Calculated properties

Formula, Symmetry, System, Theory, Remark, Result
Cs2Rb3CuSb2, R-3m, -, r2SCAN+rVV10, -, basal-plane hole effective mass 2.1 mₑ; hole mass parallel to the c-axis 3.2 mₑ
Hf6RuIr5, P2/m, 193Ir nuclear gamma resonance (NGR) spectrum, r2SCAN meta-GGA, -, ⟨δ⟩ relative to Ir metal 1.19 mm/s
K2MnVBr6, P21/c, -, r2SCAN+U+rVV10, -, energy above the ground-state hull 32 meV/atom; D_calc 3.93 g/cm³
Ba2YbReO6, Fm-3m, -, r2SCAN meta-GGA, -, max. atomic-sphere spin moment ms 0.68 Bohr magnetons
Y5As4Te, C2/m, -, r2SCAN+rVV10, -, volume-normalised absorption cross-section of a small spherical particle in water over 400–700 nm 9.7 μm²/μm³; volume-normalised absorption cross-section of a small spherical particle in water over 700–1350 nm 6.9 μm²/μm³
La5AuZn2, I4/mcm, -, r2SCAN meta-GGA, -, ρλ along the worst axis 44.5 ×10⁻¹⁶ Ω m²
Mn3Rh2Se8, C2/m, -, r2SCAN shifted to the HSE06 gap, -, index of refraction for 589 nm light polarized perpendicular to the bc-plane 3.82; refractive index at 589 nm for light polarized along b 3.62; nc(589 nm) 3.35
Y6GeP2S3, C2/m, -, r2SCAN meta-GGA, "metallic, and in good metals electrons carry most of the heat", K/G 1.46; speed of sound (longitudinal) 5.97 km/s; S-wave velocity VS 3.58 km/s; Debye velocity 3.96 km/s; Debye temperature (ΘD) 417 K; κ_min 0.91 W m-1 K-1
Fe2PdBr8, C2/m, -, r2SCAN+U+rVV10, -, shortest Fe–Br distance 2.29 angstrom; shortest Pd–Br distance 2.47 angstrom
BaNiF5, Immm, -, r2SCAN+U, -, average nickel spin moment with its induced spin polarisation included 1 Bohr magnetons
Sr5Pt4, Pnma, -, r2SCAN meta-GGA, "metallic, and in good metals electrons carry most of the heat", K/G 1.96; speed of sound (longitudinal) 2.92 km/s; S-wave velocity VS 1.61 km/s; Debye velocity 1.79 km/s; Debye temperature (ΘD) 176 K; κ_min 0.37 W m-1 K-1
NiRh4In5, P4/mmm, -, r2SCAN meta-GGA, -, volume-normalised absorption cross-section of a small spherical particle in water over 400–700 nm 20 μm²/μm³; volume-normalised absorption cross-section of a small spherical particle in water over 700–1350 nm 7.7 μm²/μm³